First-principles data

Crystal; Case; Functional; Remark; Result
regular Si-Si bond with added S near the SiO₂/Si(001) interface (model 2); z = 1.9 Å into Si, with z = 0 at interface 1; hybrid DFT (HSE06); one site in one model; "total spin magnetization in charge state +1 1 Bohr magnetons; shortest interatomic distance from the S atom to a bonded neighbour, Si, charge state +1 2.178 Å; IAO atomic charge of S for the defect in charge state +1 -0.21 e; Hirshfeld spin moment of the Si atom carrying the most spin, charge state +1 0.44 Bohr magnetons"
Al adatom on free-standing monolayer 2H-MoTe₂; -; hybrid DFT (HSE06); "the spin is unsure; may be a broken-symmetry spin state; such sites, shapes and spins missed their lab check"; net magnetic moment from spin at q = -1 0.0 Bohr magnetons
oxygen vacancy with 2 incorporated hydrogen atoms near the interface of amorphous HfO₂ on amorphous In₂O₃; 2.4 Å into the a-In₂O₃ from interface 1; hybrid DFT (HSE06); one site in one model; total spin magnetization in charge state +2 0.00 Bohr magnetons
an O vacancy near the interface of amorphous Al2O3 on amorphous InGaZn4O7; 0.2 Å into the amorphous InGaZn4O7 from interface 2, at a site bonded to 1 Al + 1 In + 1 Zn; hybrid DFT (HSE06); one site in one model; "total spin magnetization in charge state +1 1 Bohr magnetons; shortest Zn–In separation across the vacancy, charge state +1 3.50 Å; Hirshfeld spin moment of the In atom carrying the most spin, charge state +1 0.28 Bohr magnetons"
interstitial H near the interface of HfO₂/SiO₂ on Si(110); 1.7 Å into the amorphous HfO2 from interface 3, the second interface of SiO2 with HfO2, bonded to 1 O at charge +1, bonded to 2 Hf at charge -1; hybrid DFT (HSE06); one site in one model; "total spin magnetization in charge state 0 1 Bohr magnetons; IAO atomic charge of H for the defect in charge state 0 0.01 e; Hirshfeld spin moment of the H atom carrying the most spin, charge state 0 0.68 Bohr magnetons"
oxygen vacancy with 2 incorporated fluorine atoms near the interface of amorphous SiO₂ on amorphous InGaZnO₄; 0.8 Å into the a-InGaZnO₄ from interface 1; hybrid DFT (HSE06); one site in one model; total spin magnetization in charge state +2 0.00 Bohr magnetons
an O vacancy with added N near the interface of amorphous HfO2 on amorphous InGa3Zn2O8; 0.2 Å into the amorphous HfO2 from interface 1; hybrid DFT (HSE06); one site in one model; "total spin magnetization in charge state 0 1 Bohr magnetons; shortest interatomic distance from the N atom to a bonded neighbour, Zn, charge state 0 1.95 Å; IAO atomic charge of N for the defect in charge state 0 -0.87 e; Hirshfeld spin moment of the N atom carrying the most spin, charge state 0 0.74 Bohr magnetons"
V_O–H complex near the a-HfO₂/a-InGaZn₄O₇ interface; 0.1 Å into the a-InGaZn₄O₇ from interface 2; hybrid DFT (HSE06); "one site in one model; the passivant doesn't stay bonded at the defect; its depth differs with its charge"; "total spin magnetization in charge state +3 0.00 Bohr magnetons; shortest interatomic distance from the H atom to a bonded neighbour, O, charge state +3 0.961 Å; IAO atomic charge of H for the defect in charge state +3 0.39 e"
substitutional Co on the W site next to Se vacancy in freestanding 2H-WSe₂ monolayer; -; hybrid DFT (HSE06); "may be a broken-symmetry spin state; such sites, shapes and spins missed their lab check"; net magnetic moment from spin at q = +1 0.0 Bohr magnetons
a Ga vacancy with added 3 H near the interface of amorphous Al2O3 on amorphous InGaZnO4; 0.4 Å into the amorphous InGaZnO4 from interface 1; hybrid DFT (HSE06); one site in one model; "total spin magnetization in charge state +1 1 Bohr magnetons; Hirshfeld spin moment of the O atom carrying the most spin, charge state +1 0.55 Bohr magnetons"
V_Si near SiO₂/4H-SiC on the polar (0001) and (000-1) faces; site bound to 4 C in 4H-SiC, 3.8 Å from interface 2, where its (0001̄) carbon face meets SiO₂; hybrid DFT (HSE06); one site in one model; "total spin magnetization in charge state -2 2 Bohr magnetons; closest C–C distance across the vacancy at charge -2 3.30 Å; Hirshfeld spin moment of the C atom carrying the most spin, charge state -2 0.55 Bohr magnetons"
fluorine-decorated oxygen vacancy close to the a-Al₂O₃/bixbyite-In₂O₃(001) interface; 1.9 Å into the a-Al₂O₃ from interface 1; hybrid DFT (HSE06); one site in one model; "total spin magnetization in charge state +1 0.00 Bohr magnetons; shortest interatomic distance from the F atom to a bonded neighbour, Al, charge state +1 1.77 Å; IAO atomic charge of F for the defect in charge state +1 -0.50 e"
Sb on S's site in free-standing monolayer 2H-WS2; -; hybrid DFT (HSE06); such sites, shapes and spins missed their lab check; "net magnetic moment from spin at q = -1 0.0 Bohr magnetons; nearest-neighbour Sb–W distance in charge state -1 2.74 Å; Bader (QTAIM) charge of the Sb atom, q = -1 0.05 e"
P_S in free-standing monolayer 1T-ZrS₂; -; hybrid DFT (HSE06); such sites, shapes and spins missed their lab check; "net magnetic moment from spin at q = +2 1 Bohr magnetons; nearest-neighbour P–S distance in charge state +2 2.12 Å; Bader (QTAIM) charge of the P atom, q = +2 -0.02 e; net magnetic moment from spin at q = +1 0.0 Bohr magnetons; nearest-neighbour P–S distance in charge state +1 2.12 Å; Bader (QTAIM) charge of the P atom, q = +1 -0.55 e"
an adatom of Mo on free-standing monolayer 2H-MoS2; -; hybrid DFT (HSE06); "the same atoms are lower as another defect; the spin is unsure; such sites, shapes and spins missed their lab check"; net magnetic moment from spin at q = 0 6 Bohr magnetons
a Si dangling bond (backed by two N and one O) near the interface of SiO2 on Si3N4; 0.7 Å into the amorphous Si3N4 from interface 2; hybrid DFT (HSE06); "one site in one model; its depth differs with its charge"; "total spin magnetization in charge state +1 0.00 Bohr magnetons; shortest interatomic distance from the Si atom to a bonded neighbour, O, charge state +1 1.589 Å; IAO atomic charge of Si for the defect in charge state +1 1.56 e"